Relaxed structures from a DFT study of these cases:
- MoF6 adsorbed on a full inhibitor layer of acetylacetone (enol) (bound by Hacac → C5H7O2* + ½ H2; 3.3 per nm²) on bare Mo(110)
- the reaction MoF6 → MoF4* + F* + F* at a full inhibitor layer of acetylacetone (enol) (bound by Hacac → C5H7O2* + ½ H2; 3.3 per nm²) on bare Mo(110)
- the reaction MoF6 → MoF5* + F* at a full inhibitor layer of acetylacetone (enol) (bound by Hacac → C5H7O2* + ½ H2; 3.3 per nm²) on bare Mo(110)
- the reaction [C5H7O2]* + MoF6 → F* + [C5H7O2]MoF5* at a full inhibitor layer of acetylacetone (enol) (bound by Hacac → C5H7O2* + ½ H2; 3.3 per nm²) on bare Mo(110)

They can include metastable forms and reference structures, such as a clean host or a free molecule. Learned potentials proposed many of the starting structures, and made any amorphous part.

A slab (C25F6H35Mo89O10), relaxed in r2SCAN+rVV10 with the first 44 atoms held:
165
Lattice="12.9631 0 0 -6.1003 11.8623 0 0 0 27.5" pbc="T T F"
Mo 6.482 0 6
Mo 9.15 0.539 6
Mo 11.819 1.078 6
Mo 1.525 1.618 6
Mo 4.194 2.157 6
Mo 6.863 2.696 6
Mo 9.532 3.235 6
Mo -0.762 3.774 6
Mo 1.906 4.314 6
Mo 4.575 4.853 6
Mo 7.244 5.392 6
Mo -3.05 5.931 6
Mo -0.381 6.47 6
Mo 2.288 7.01 6
Mo 4.957 7.549 6
Mo 7.625 8.088 6
Mo -2.669 8.627 6
Mo 0 9.166 6
Mo 2.669 9.706 6
Mo 5.338 10.245 6
Mo -4.957 10.784 6
Mo -2.288 11.323 6
Mo 0 0 8.223
Mo 2.669 0.539 8.223
Mo 5.338 1.078 8.223
Mo 8.007 1.618 8.223
Mo 10.676 2.157 8.223
Mo 0.381 2.696 8.223
Mo 3.05 3.235 8.223
Mo 5.719 3.774 8.223
Mo 8.388 4.314 8.223
Mo -1.906 4.853 8.223
Mo 0.763 5.392 8.223
Mo 3.431 5.931 8.223
Mo 6.1 6.47 8.223
Mo 8.769 7.01 8.223
Mo -1.525 7.549 8.223
Mo 1.144 8.088 8.223
Mo 3.813 8.627 8.223
Mo 6.482 9.166 8.223
Mo -3.813 9.706 8.223
Mo -1.144 10.245 8.223
Mo 1.525 10.784 8.223
Mo 4.194 11.323 8.223
Mo 9.163 0.55 10.443
Mo 11.791 1.081 10.444
Mo 1.539 1.594 10.449
Mo 6.864 2.689 10.425
Mo -0.762 3.759 10.41
Mo 1.89 4.344 10.403
Mo 7.273 5.402 10.435
Mo -3.023 5.933 10.426
Mo -0.345 6.487 10.438
Mo 7.637 8.052 10.411
Mo -2.68 8.64 10.421
Mo 5.358 10.249 10.447
Mo 6.483 0.013 10.5
Mo 4.188 2.142 10.515
Mo 9.543 3.264 10.464
Mo 4.578 4.849 10.5
Mo 2.3 7.035 10.493
Mo 4.957 7.543 10.475
Mo 0.004 9.194 10.487
Mo 2.686 9.719 10.503
Mo -4.96 10.789 10.496
Mo -2.28 11.307 10.456
Mo 0.431 2.671 12.474
Mo 0.697 5.416 12.544
Mo -1.494 7.568 12.521
Mo 12.887 0.092 12.635
Mo 5.223 1.108 12.615
Mo 8.068 1.697 12.626
Mo 8.358 4.331 12.593
Mo -1.854 4.926 12.605
Mo 3.432 5.87 12.649
Mo 6.481 9.116 12.552
Mo 2.598 0.47 12.745
Mo 2.965 3.226 12.683
Mo 5.887 3.827 12.671
Mo 6.093 6.42 12.75
Mo 8.723 7.005 12.671
Mo 1.203 8.14 12.712
Mo 3.86 8.729 12.652
Mo -3.834 9.729 12.666
Mo -1.095 10.291 12.702
Mo 1.51 10.872 12.669
Mo 4.163 11.374 12.673
Mo 10.745 2.222 12.774
O 9.601 5.403 14.049
O 8.689 0.087 14.143
F 1.713 6.45 14.08
O -0.69 8.618 14.127
O 5.355 2.546 14.21
O 4.66 6.573 14.249
O 5.651 11.195 14.215
O 1.231 0.321 14.332
O 2.46 8.884 14.371
C 7.58 9.775 14.43
O 0.242 10.822 14.4
F 1.221 3.032 14.497
C 3.816 4.356 14.487
F -0.345 4.921 14.467
C -2.889 7.747 14.483
C 9.237 2.335 14.606
C 4.061 2.916 14.604
C 5.055 5.233 14.567
C -1.444 7.547 14.644
C 6.072 9.917 14.553
C 8.188 1.317 14.688
C 9.178 6.603 14.73
O 11.528 2.765 14.82
C -4.514 10.933 14.773
C 10.556 1.828 14.97
H 8.96 3.307 15.021
H -3.245 8.671 14.953
H 7.86 8.921 15.045
H 3.03 4.702 15.17
C 0.214 10.364 15.615
H 6.317 1.009 15.729
H 3.842 1.108 15.664
C 2.185 8.813 15.651
H -1.81 10.898 15.686
C 3.665 2.168 15.836
C 7.347 1.277 15.923
C 5.654 5.187 15.949
H 0.159 6.785 15.86
C -0.899 7.022 15.924
C 5.505 9.448 15.859
H 4.434 9.633 15.886
Mo -0.076 3.576 15.955
H 3.746 7.392 15.997
H 5.688 8.384 16
H 10.067 0.063 16.1
H 2.63 2.309 16.123
H 6.243 4.282 16.097
H 8.137 5.395 16.148
H 6.278 6.058 16.116
C 8.702 6.322 16.117
H 11.755 0.586 16.232
C 10.726 0.924 16.152
C 1.188 9.581 16.228
C -4.153 10.959 16.24
H -1.437 6.143 16.255
H 7.344 2.277 16.359
C -1.008 10.706 16.393
H 8.079 7.136 16.496
C 2.868 7.785 16.494
H -3.479 11.767 16.502
H -3.749 10.008 16.587
H 7.779 0.592 16.66
H 4.305 2.487 16.669
H 4.845 5.195 16.692
H 2.178 6.947 16.651
H -1.032 7.791 16.696
H 5.953 9.999 16.695
H 9.554 6.212 16.796
H -5.084 11.151 16.786
F 0.547 2.08 16.879
F 1.158 4.717 16.896
H -0.856 11.605 16.999
H 10.481 1.504 17.052
F -1.457 4.21 17.072
H -1.297 9.9 17.066
H 1.015 9.386 17.28
H 3.126 8.187 17.475

A slab (C25H35Mo88O10), relaxed in r2SCAN+rVV10 with the first 44 atoms held:
158
Lattice="12.9631 0 0 -6.1003 11.8623 0 0 0 25" pbc="T T F"
Mo 6.482 0 6
Mo 9.15 0.539 6
Mo 11.819 1.078 6
Mo 1.525 1.618 6
Mo 4.194 2.157 6
Mo 6.863 2.696 6
Mo 9.532 3.235 6
Mo -0.762 3.774 6
Mo 1.906 4.314 6
Mo 4.575 4.853 6
Mo 7.244 5.392 6
Mo -3.05 5.931 6
Mo -0.381 6.47 6
Mo 2.288 7.01 6
Mo 4.957 7.549 6
Mo 7.625 8.088 6
Mo -2.669 8.627 6
Mo 0 9.166 6
Mo 2.669 9.706 6
Mo 5.338 10.245 6
Mo -4.957 10.784 6
Mo -2.288 11.323 6
Mo 0 0 8.223
Mo 2.669 0.539 8.223
Mo 5.338 1.078 8.223
Mo 8.007 1.618 8.223
Mo 10.676 2.157 8.223
Mo 0.381 2.696 8.223
Mo 3.05 3.235 8.223
Mo 5.719 3.774 8.223
Mo 8.388 4.314 8.223
Mo -1.906 4.853 8.223
Mo 0.763 5.392 8.223
Mo 3.431 5.931 8.223
Mo 6.1 6.47 8.223
Mo 8.769 7.01 8.223
Mo -1.525 7.549 8.223
Mo 1.144 8.088 8.223
Mo 3.813 8.627 8.223
Mo 6.482 9.166 8.223
Mo -3.813 9.706 8.223
Mo -1.144 10.245 8.223
Mo 1.525 10.784 8.223
Mo 4.194 11.323 8.223
Mo 9.151 0.528 10.425
Mo 11.81 1.068 10.435
Mo 6.855 2.673 10.415
Mo 9.52 3.265 10.437
Mo -0.768 3.759 10.433
Mo 1.888 4.342 10.385
Mo -0.367 6.492 10.416
Mo 7.657 8.052 10.423
Mo -2.681 8.629 10.444
Mo 6.494 0.001 10.476
Mo 1.53 1.602 10.467
Mo 4.192 2.149 10.497
Mo 4.586 4.86 10.498
Mo 7.266 5.406 10.454
Mo -3.016 5.941 10.458
Mo 2.318 7.047 10.456
Mo 4.962 7.545 10.475
Mo 0 9.179 10.498
Mo 2.677 9.703 10.518
Mo 5.359 10.234 10.45
Mo -4.953 10.791 10.51
Mo -2.293 11.32 10.454
Mo 0.806 5.423 12.466
Mo 12.89 0.106 12.641
Mo 5.23 1.13 12.608
Mo 8.062 1.64 12.641
Mo 10.697 2.157 12.566
Mo 0.372 2.805 12.597
Mo 2.888 3.226 12.634
Mo 8.32 4.298 12.577
Mo 3.44 5.854 12.605
Mo -1.474 7.56 12.629
Mo 6.473 9.084 12.567
Mo -1.143 10.338 12.619
Mo 1.504 10.873 12.642
Mo 5.878 3.789 12.725
Mo -1.81 4.956 12.725
Mo 6.123 6.442 12.735
Mo 8.779 7.001 12.732
Mo 1.18 8.006 12.708
Mo 3.843 8.68 12.682
Mo -3.838 9.758 12.657
Mo 4.175 11.291 12.682
Mo 2.573 0.559 12.763
O -1.376 3.259 14.136
O 9.52 5.272 14.051
O 8.8 0.048 14.175
O 4.684 6.496 14.239
O 5.653 11.214 14.237
O 5.226 2.483 14.256
O 0.309 10.317 14.313
O 1.263 0.265 14.361
C 3.728 4.33 14.447
O -0.286 7.767 14.351
O 2.482 8.434 14.398
C 7.564 9.729 14.437
C 5.02 5.13 14.538
C 9.342 2.382 14.598
C 3.906 2.868 14.579
C -1.208 6.739 14.612
C 6.06 9.924 14.565
C 8.406 1.275 14.742
C 10.795 2.2 14.681
C -2.563 7.357 14.664
C -4.46 10.844 14.737
C 9.245 6.475 14.787
H 8.922 3.313 14.986
H 7.845 8.856 15.026
H 2.966 4.708 15.141
H -2.645 8.297 15.21
H 0.213 5.288 15.359
H 6.523 0.708 15.608
C 0.293 10.02 15.572
H -1.61 10.916 15.625
H -0.499 1.301 15.687
C -0.724 5.77 15.66
C 2.26 8.497 15.686
H 3.644 1.129 15.751
C 3.423 2.192 15.825
C 7.457 1.188 15.888
C 11.422 1.562 15.874
H -1.452 4.987 15.859
C 5.619 5.054 15.923
C 5.472 9.478 15.872
H 4.392 9.63 15.875
H 2.348 2.311 15.962
H 6.199 4.141 16.061
H 6.252 5.919 16.098
H 5.689 8.426 16.055
H 10.881 0.658 16.151
H 7.217 2.194 16.234
H 8.087 5.329 16.169
C 8.714 6.214 16.164
H 3.95 7.275 16.171
C 1.287 9.305 16.24
C -4.058 10.815 16.197
C -0.927 10.428 16.317
H 2.386 6.575 16.534
H 8.129 7.06 16.536
H -3.705 9.828 16.496
H -3.316 11.556 16.466
H -0.539 6.335 16.584
C 2.965 7.509 16.556
H 7.915 0.633 16.718
H 11.374 2.268 16.715
H 3.951 2.587 16.704
H 4.817 5.065 16.673
H 5.89 10.073 16.695
H -1.426 9.562 16.758
H -4.96 11.039 16.781
H 9.541 6.051 16.866
H -0.679 11.115 17.133
H 1.145 9.211 17.311
H 3.02 7.849 17.59

A slab (C25F6H35Mo89O10, net moment 2.1 μB), relaxed in r2SCAN+rVV10 with the first 44 atoms held:
165
Lattice="12.9631 0 0 -6.1003 11.8623 0 0 0 27.5" pbc="T T F"
Mo 6.482 0 6
Mo 9.15 0.539 6
Mo 11.819 1.078 6
Mo 1.525 1.618 6
Mo 4.194 2.157 6
Mo 6.863 2.696 6
Mo 9.532 3.235 6
Mo -0.762 3.774 6
Mo 1.906 4.314 6
Mo 4.575 4.853 6
Mo 7.244 5.392 6
Mo -3.05 5.931 6
Mo -0.381 6.47 6
Mo 2.288 7.01 6
Mo 4.957 7.549 6
Mo 7.625 8.088 6
Mo -2.669 8.627 6
Mo 0 9.166 6
Mo 2.669 9.706 6
Mo 5.338 10.245 6
Mo -4.957 10.784 6
Mo -2.288 11.323 6
Mo 0 0 8.223
Mo 2.669 0.539 8.223
Mo 5.338 1.078 8.223
Mo 8.007 1.618 8.223
Mo 10.676 2.157 8.223
Mo 0.381 2.696 8.223
Mo 3.05 3.235 8.223
Mo 5.719 3.774 8.223
Mo 8.388 4.314 8.223
Mo -1.906 4.853 8.223
Mo 0.763 5.392 8.223
Mo 3.431 5.931 8.223
Mo 6.1 6.47 8.223
Mo 8.769 7.01 8.223
Mo -1.525 7.549 8.223
Mo 1.144 8.088 8.223
Mo 3.813 8.627 8.223
Mo 6.482 9.166 8.223
Mo -3.813 9.706 8.223
Mo -1.144 10.245 8.223
Mo 1.525 10.784 8.223
Mo 4.194 11.323 8.223
Mo 9.159 0.549 10.436
Mo 11.788 1.077 10.435
Mo 6.863 2.69 10.427
Mo -0.76 3.761 10.413
Mo 1.893 4.338 10.411
Mo 7.275 5.403 10.435
Mo -3.025 5.934 10.424
Mo -0.344 6.488 10.438
Mo 7.636 8.052 10.414
Mo -2.681 8.641 10.42
Mo 5.357 10.248 10.446
Mo 6.483 0.014 10.504
Mo 1.541 1.599 10.454
Mo 4.188 2.141 10.523
Mo 9.543 3.265 10.465
Mo 4.577 4.846 10.503
Mo 2.303 7.035 10.487
Mo 4.96 7.544 10.473
Mo 0.006 9.195 10.488
Mo 2.686 9.719 10.505
Mo -4.96 10.789 10.495
Mo -2.277 11.306 10.452
Mo 0.421 2.655 12.465
Mo 0.702 5.43 12.534
Mo -1.499 7.576 12.521
Mo 12.883 0.083 12.619
Mo 5.216 1.118 12.625
Mo 8.073 1.694 12.63
Mo 8.366 4.333 12.592
Mo -1.85 4.927 12.611
Mo 3.856 8.724 12.645
Mo 6.488 9.118 12.556
Mo 10.745 2.209 12.748
Mo 2.956 3.246 12.733
Mo 5.883 3.826 12.664
Mo 3.434 5.867 12.651
Mo 6.097 6.417 12.75
Mo 8.727 7 12.677
Mo 1.199 8.139 12.715
Mo -3.833 9.727 12.666
Mo -1.094 10.294 12.703
Mo 1.506 10.878 12.677
Mo 4.161 11.382 12.676
Mo 2.606 0.44 12.756
O 9.602 5.403 14.044
O 8.694 0.098 14.144
F 1.72 6.46 14.074
O -0.685 8.617 14.13
O 5.376 2.564 14.221
O 4.657 6.605 14.236
O 5.655 11.173 14.197
O 1.211 0.346 14.318
F 1.363 3.032 14.4
F -0.384 4.951 14.375
O 2.452 8.903 14.365
C 7.599 9.789 14.434
O 0.237 10.832 14.403
C 3.842 4.384 14.512
C -2.881 7.743 14.487
C 9.272 2.343 14.61
C 4.091 2.945 14.627
C 5.068 5.273 14.57
C -1.436 7.541 14.643
C 6.095 9.909 14.562
C 8.214 1.334 14.698
O -1.369 2.719 14.724
C 9.187 6.598 14.74
C -4.509 10.966 14.764
C 10.591 1.831 14.953
H 9.003 3.322 15.016
H -3.233 8.665 14.961
H 7.892 8.945 15.055
H 3.06 4.729 15.199
C 2.182 8.827 15.647
C 0.21 10.374 15.618
H 6.343 1.016 15.737
H 3.88 1.139 15.687
H -1.809 10.925 15.695
H 0.179 6.781 15.837
C 7.37 1.297 15.93
C 3.688 2.197 15.857
Mo 0 3.562 15.913
C 5.684 5.251 15.943
C -0.884 6.988 15.909
C 5.528 9.453 15.871
H 4.455 9.629 15.89
H 3.756 7.422 15.991
H 5.718 8.392 16.026
H 10.108 0.073 16.098
C 10.775 0.93 16.131
H 2.648 2.325 16.138
H 6.264 4.341 16.099
H 6.323 6.116 16.083
C 8.743 6.305 16.135
H 11.805 0.592 16.2
H 8.166 5.387 16.173
H -1.391 6.078 16.215
C 1.188 9.595 16.229
C -4.149 11.008 16.231
H 7.359 2.3 16.357
C -1.01 10.714 16.399
H 8.145 7.124 16.541
C 2.872 7.802 16.485
H -3.479 11.82 16.488
H 2.19 6.955 16.63
H -3.744 10.06 16.586
H 7.81 0.622 16.673
H 4.315 2.524 16.697
F 1.237 4.791 16.715
H 4.887 5.283 16.697
H -1.038 7.73 16.704
H 5.968 10.017 16.702
H 9.613 6.17 16.785
H -5.081 11.206 16.773
H 10.555 1.522 17.029
F 0.531 2.089 16.998
F -1.473 4.084 17.048
H -0.85 11.6 17.021
H -1.306 9.898 17.056
H 1.019 9.4 17.282
H 3.118 8.199 17.471

A slab (C25F6H35Mo89O10), relaxed in r2SCAN+rVV10 with the first 44 atoms held:
165
Lattice="12.9631 0 0 -6.1003 11.8623 0 0 0 27.5" pbc="T T F"
Mo 6.482 0 6
Mo 9.15 0.539 6
Mo 11.819 1.078 6
Mo 1.525 1.618 6
Mo 4.194 2.157 6
Mo 6.863 2.696 6
Mo 9.532 3.235 6
Mo -0.762 3.774 6
Mo 1.906 4.314 6
Mo 4.575 4.853 6
Mo 7.244 5.392 6
Mo -3.05 5.931 6
Mo -0.381 6.47 6
Mo 2.288 7.01 6
Mo 4.957 7.549 6
Mo 7.625 8.088 6
Mo -2.669 8.627 6
Mo 0 9.166 6
Mo 2.669 9.706 6
Mo 5.338 10.245 6
Mo -4.957 10.784 6
Mo -2.288 11.323 6
Mo 0 0 8.223
Mo 2.669 0.539 8.223
Mo 5.338 1.078 8.223
Mo 8.007 1.618 8.223
Mo 10.676 2.157 8.223
Mo 0.381 2.696 8.223
Mo 3.05 3.235 8.223
Mo 5.719 3.774 8.223
Mo 8.388 4.314 8.223
Mo -1.906 4.853 8.223
Mo 0.763 5.392 8.223
Mo 3.431 5.931 8.223
Mo 6.1 6.47 8.223
Mo 8.769 7.01 8.223
Mo -1.525 7.549 8.223
Mo 1.144 8.088 8.223
Mo 3.813 8.627 8.223
Mo 6.482 9.166 8.223
Mo -3.813 9.706 8.223
Mo -1.144 10.245 8.223
Mo 1.525 10.784 8.223
Mo 4.194 11.323 8.223
Mo 9.149 0.52 10.415
Mo 11.809 1.067 10.425
Mo 6.869 2.681 10.416
Mo 9.529 3.274 10.445
Mo -0.752 3.765 10.43
Mo 1.9 4.329 10.368
Mo 7.634 8.055 10.437
Mo -2.7 8.653 10.408
Mo 5.35 10.238 10.443
Mo -2.291 11.317 10.445
Mo 1.54 1.601 10.461
Mo 4.204 2.139 10.492
Mo 4.594 4.859 10.484
Mo 7.274 5.397 10.451
Mo -3.019 5.951 10.481
Mo -0.385 6.492 10.485
Mo 2.284 7.032 10.504
Mo 4.961 7.545 10.459
Mo -0.011 9.174 10.497
Mo 2.674 9.702 10.513
Mo -4.954 10.804 10.498
Mo 0.388 11.853 10.475
Mo 6.451 9.152 12.521
Mo 12.877 0.102 12.614
Mo 5.249 1.117 12.601
Mo 8.049 1.627 12.619
Mo 10.697 2.146 12.56
Mo 0.406 2.788 12.572
Mo 2.927 3.243 12.623
Mo 8.403 4.286 12.595
Mo 0.745 5.404 12.616
Mo 3.504 5.85 12.589
Mo -1.604 7.695 12.629
Mo -3.818 9.789 12.647
Mo 1.494 10.834 12.632
Mo 5.9 3.788 12.69
Mo 6.13 6.365 12.745
Mo 8.85 6.987 12.7
Mo 1.177 8.055 12.731
Mo 3.832 8.667 12.661
Mo -1.153 10.296 12.652
Mo 4.17 11.308 12.676
Mo 2.587 0.558 12.774
Mo -1.682 4.841 12.787
O 8.763 0.073 14.133
O 9.722 5.512 14.133
O 5.24 2.5 14.216
O -1.391 3.186 14.172
O 4.696 6.507 14.246
O 5.647 11.222 14.227
O 1.218 0.366 14.325
O 0.908 6.49 14.303
F 7.365 6.991 14.279
O 0.293 10.13 14.307
O 2.562 8.528 14.423
C 7.604 9.815 14.391
C 9.288 2.417 14.535
C 3.779 4.352 14.464
C 5.07 5.159 14.535
C 3.938 2.899 14.584
C -0.37 5.903 14.602
C -1.36 7.003 14.648
C 6.103 9.952 14.555
C 8.35 1.305 14.708
C 10.727 2.191 14.697
C -2.805 6.763 14.664
C -4.476 10.965 14.725
H 8.881 3.356 14.936
H 7.921 8.946 14.962
H 3.008 4.756 15.131
H -1.079 7.781 15.366
H 6.517 0.676 15.605
C 0.245 9.871 15.587
H -1.848 9.983 15.629
H 3.683 1.143 15.716
C 2.294 8.465 15.698
H -0.637 1.251 15.762
C 3.475 2.205 15.824
H 0.457 4.254 15.753
C 5.814 5.022 15.842
C 7.44 1.184 15.876
C 11.278 1.514 15.905
C -0.249 5.08 15.867
H 6.71 5.639 15.86
C 5.55 9.463 15.858
H 4.468 9.593 15.88
H 2.404 2.332 15.988
H 6.099 3.984 16.001
H 8.439 7.047 16.003
C -3.444 7.139 15.981
H 5.801 8.415 16.016
H 10.715 0.611 16.133
H 4.025 7.287 16.147
H -1.216 4.668 16.157
H -3.166 8.161 16.234
C -4.098 10.973 16.189
H 7.189 2.17 16.265
C 1.22 9.153 16.257
C -1.007 10.295 16.256
H -1.056 11.386 16.315
H -3.27 11.624 16.438
H 2.487 6.599 16.643
C 3.061 7.531 16.573
H -3.886 9.973 16.559
H 7.934 0.625 16.681
H 4.026 2.576 16.698
H 5.169 5.317 16.679
H 0.093 5.737 16.676
H 5.97 10.052 16.683
H -4.974 11.347 16.733
H 11.189 2.203 16.753
H -3.014 6.498 16.758
F 9.227 3.894 17.174
H 1.058 9.005 17.317
H -1.112 9.882 17.258
H 3.172 7.931 17.581
F 6.889 3.446 18.341
F 7.378 6.056 18.539
Mo 8.416 4.552 18.707
F 9.963 5.639 19.008
F 8.695 3.67 20.281

A slab (C25F6H35Mo89O10), relaxed in r2SCAN+rVV10 with the first 44 atoms held:
165
Lattice="12.9631 0 0 -6.1003 11.8623 0 0 0 27.5" pbc="T T F"
Mo 6.482 0 6
Mo 9.15 0.539 6
Mo 11.819 1.078 6
Mo 1.525 1.618 6
Mo 4.194 2.157 6
Mo 6.863 2.696 6
Mo 9.532 3.235 6
Mo -0.762 3.774 6
Mo 1.906 4.314 6
Mo 4.575 4.853 6
Mo 7.244 5.392 6
Mo -3.05 5.931 6
Mo -0.381 6.47 6
Mo 2.288 7.01 6
Mo 4.957 7.549 6
Mo 7.625 8.088 6
Mo -2.669 8.627 6
Mo 0 9.166 6
Mo 2.669 9.706 6
Mo 5.338 10.245 6
Mo -4.957 10.784 6
Mo -2.288 11.323 6
Mo 0 0 8.223
Mo 2.669 0.539 8.223
Mo 5.338 1.078 8.223
Mo 8.007 1.618 8.223
Mo 10.676 2.157 8.223
Mo 0.381 2.696 8.223
Mo 3.05 3.235 8.223
Mo 5.719 3.774 8.223
Mo 8.388 4.314 8.223
Mo -1.906 4.853 8.223
Mo 0.763 5.392 8.223
Mo 3.431 5.931 8.223
Mo 6.1 6.47 8.223
Mo 8.769 7.01 8.223
Mo -1.525 7.549 8.223
Mo 1.144 8.088 8.223
Mo 3.813 8.627 8.223
Mo 6.482 9.166 8.223
Mo -3.813 9.706 8.223
Mo -1.144 10.245 8.223
Mo 1.525 10.784 8.223
Mo 4.194 11.323 8.223
Mo 9.148 0.518 10.417
Mo 11.808 1.067 10.426
Mo 6.869 2.681 10.416
Mo 9.529 3.274 10.445
Mo -0.753 3.765 10.429
Mo 1.901 4.329 10.368
Mo 7.635 8.057 10.436
Mo -2.7 8.654 10.407
Mo 5.349 10.237 10.445
Mo -2.29 11.317 10.447
Mo 1.54 1.601 10.461
Mo 4.204 2.14 10.493
Mo 4.594 4.859 10.483
Mo 7.274 5.397 10.45
Mo -3.02 5.951 10.479
Mo -0.385 6.492 10.484
Mo 2.284 7.032 10.504
Mo 4.961 7.545 10.459
Mo -0.01 9.175 10.495
Mo 2.674 9.702 10.514
Mo -4.953 10.804 10.498
Mo 0.389 11.852 10.477
Mo 6.45 9.153 12.523
Mo 12.876 0.102 12.614
Mo 5.249 1.12 12.602
Mo 8.049 1.63 12.62
Mo 10.697 2.148 12.558
Mo 0.407 2.788 12.571
Mo 2.927 3.242 12.623
Mo 8.402 4.288 12.594
Mo 0.744 5.402 12.614
Mo 3.504 5.85 12.589
Mo -1.601 7.698 12.628
Mo -3.817 9.791 12.647
Mo 1.492 10.832 12.638
Mo 5.899 3.79 12.69
Mo 6.128 6.369 12.743
Mo 8.851 6.987 12.697
Mo 1.174 8.056 12.726
Mo 3.832 8.666 12.664
Mo -1.151 10.293 12.652
Mo 4.17 11.306 12.677
Mo 2.587 0.559 12.777
Mo -1.685 4.844 12.787
O 8.765 0.075 14.132
O 9.724 5.518 14.137
O 5.247 2.501 14.217
O -1.394 3.19 14.171
O 4.694 6.506 14.245
O 5.645 11.226 14.229
O 1.213 0.375 14.324
O 0.912 6.489 14.299
F 7.363 7.001 14.275
O 0.281 10.17 14.328
O 2.555 8.541 14.419
C 7.605 9.822 14.391
C 9.286 2.418 14.538
C 3.781 4.35 14.464
C 5.07 5.159 14.535
C 3.943 2.897 14.585
C -0.367 5.906 14.6
C -1.353 7.009 14.646
C 6.102 9.956 14.556
C 8.35 1.305 14.709
C 10.726 2.194 14.697
C -2.799 6.773 14.656
C -4.48 10.975 14.726
H 8.879 3.356 14.94
H 7.923 8.954 14.962
H 3.009 4.753 15.131
H -1.073 7.786 15.364
H 6.512 0.68 15.603
C 0.231 9.874 15.597
H -1.86 10.042 15.612
H 3.709 1.143 15.725
H 0.456 4.255 15.75
C 2.287 8.472 15.694
H -0.636 1.258 15.76
C 3.486 2.203 15.828
C 5.816 5.025 15.841
C 7.44 1.179 15.877
C 11.279 1.519 15.905
C -0.248 5.083 15.865
H 6.705 5.65 15.859
C 5.552 9.467 15.86
H 4.47 9.597 15.885
H 2.414 2.316 15.99
H 6.111 3.989 15.997
H 8.446 7.057 15.995
C -3.439 7.166 15.968
H 5.803 8.419 16.017
H 10.718 0.616 16.136
H 4.021 7.294 16.137
H -1.216 4.673 16.156
H -3.179 8.199 16.196
C -4.106 10.988 16.192
H 7.198 2.163 16.277
C 1.211 9.151 16.257
C -1.025 10.271 16.28
H -1.043 11.354 16.443
H -3.281 11.642 16.44
H 2.484 6.601 16.629
C 3.057 7.534 16.564
H -3.893 9.99 16.566
H 7.932 0.608 16.674
H 4.031 2.584 16.701
H 5.169 5.312 16.679
H 0.097 5.739 16.674
H 5.975 10.054 16.685
H -4.986 11.361 16.731
H 11.192 2.21 16.752
H -2.994 6.551 16.758
F 9.279 3.952 17.174
H -1.162 9.77 17.237
H 1.046 8.987 17.314
H 3.168 7.929 17.575
F 6.947 3.498 18.339
F 7.402 6.121 18.495
Mo 8.458 4.632 18.691
F 9.991 5.742 18.979
F 8.737 3.791 20.288
